Computed values

| Formula | Space group | Functional | net spin moment [μB per atom] |
|---|---|---|---|
| Ca5LaGe3 | Imm2 | r2SCAN | 0.03 |
| Ca5Bi2I4 | P2/m | r2SCAN+rVV10 | 0.00 |
| Cs2BeSiH6 | P3m1 | r2SCAN | 0.00 |
| Li3Ag2AuGa6O12 | P-31m, #162 | r2SCAN | 0.00 |
| BePtBr6 | Cm | r2SCAN | 0.00 |
| RbHf3N4 | R-3m | r2SCAN | 0.00 |
| ReAu2AlSi | P4/nmm | r2SCAN | 0.00 |
| Co2Ni7 | P-31m, #162 | r2SCAN | 0.97 |